First-principles data

According to PBEsol, the Pd_Co defect in Fe7Co (Im-3m) (1 in 4) has a lattice constant a of 5.627 Å, a mean distance from the doped site to its 8 nearest neighbours of 2.503 Å and a change in volume per atom of 1.857 %.

At the LDA level, CsPbIBr2 (P4/mmm) shows a hole mass (harmonic mean over directions) of 0.145 m_e.

According to PBE, a (11-20)-oriented CsSbF6 surface (R-3) (7.6 Å film) has an ionization potential of 9.46 eV.

At the PET-MAD-S 1.6+D3(BJ) (machine-learned potential) level, a two-dimensional (2D) nanosheet of Bi4SSe3Te2 (C2/m) (2 layers) shows a cleavage energy of 0.33 J/m².

At the PBE level, the (11-20) surface of MgZnO2 (R3m) (4.9 Å film) shows a mean distance to the nearest neighbour of 1.905 Å, a distance between the film's outermost nuclei of 3.272 Å and a shortest distance between two atoms of 1.864 Å.

According to PET-MAD-S 1.6 (machine-learned potential), the V_Hf^{×} defect in Cu3Au-type HfRh3 (32-atom cell, Rh-rich) has a formation energy of 2.82 eV.

Measurements on GaSb (F-43m) find an ionisation energy of 4.8 eV (photoemission threshold). According to PBE, a (10-10)-oriented 2H-GaSb surface (7.6 Å film) has an ionization potential of 4.56 eV.

According to PET-OMat-S (machine-learned potential), ZrNiGe2 (Pmn2_1) (remark: without LO-TO splitting) has a highest zone-center phonon frequency of 269 cm⁻¹.

At the r2SCAN level, the V_Mo^{×} defect in Nb2MoSi6 (C222) (36-atom cell) shows a mean outward shift of the defect site's first shell of neighbours of -0.066 Å and a largest shift of a host atom of 0.133 Å.

At the PET-MAD-S 1.6 (machine-learned potential) level, CdHg3STe3 (R3m) shows a volume of 32.9 Å³ per atom.

At the PBEsol level, TiNbCN (R3m) shows a formation energy of -1.21 eV per atom.

According to PBE, the V_Mo^{×} defect in HfMoN2 (P-6m2) (36-atom cell, from the pure elements) has a formation energy of -0.83 eV.